First-principles data

| Formula | Case | Theory | Remark | N_s↑ − N_s↓ in the atom's PAW sphere [electrons] | Atomic p spin population (PAW sphere) [electrons] | d-orbital spin population in the atom's PAW sphere [electrons] |
|---|---|---|---|---|---|---|
| InGaZnO₄ (amorphous) | Zn atom (neighbours O at 1.99, 2.00 and 2.00 Å; nearest metal Zn at 2.70 Å; 1.91 Å from the defect) with the most spin in its sphere at an O vacancy holding one H (charge 0; as H on metal; the missing O was bonded to 1 Ga and 3 Zn; nearest metals Zn at 1.7 Å, Zn at 1.9 Å, Ga at 2.1 Å, Zn at 2.2 Å and In at 3.4 Å) | LAK on r2SCAN geometries | a learned potential made the glass; it may ionize in a larger cell; this form is never the stable one in HSE06 | 0.090 | 0.067 | -0.010 |